Computed values

r²SCAN gives an O atom (bonded to 2 In and 1 Zn; 3.63 Å from the defect) at an O vacancy (charge +2; the missing O was bonded to 2 Ga and 3 Zn; nearest metals Zn at 2.1 Å, Ga at 2.2 Å, Zn at 2.4 Å, Zn at 2.4 Å and Ga at 2.8 Å) in low-density amorphous InGaZnO₄ (5.53 g/cm³) (remark: such values missed their lab check; a learned potential made the glass; includes a lasting rearrangement of the glass) a NQCC C_Q for ¹⁷O of 4.89 MHz and an asymmetry parameter of the nuclear quadrupole interaction of 0.42.